Simulation summary

formula	symmetry	case	method	shortest Be–P separation, defect charge -1 [angstrom]	Be dopant offset from the lattice site at q = -1 [angstrom]
cubic gallium aluminum phosphide (GaAl3P4)	P-43m	Be-on-Ga substitution, atomically ordered alloy	DD-RSH-CAM	2.23	0.00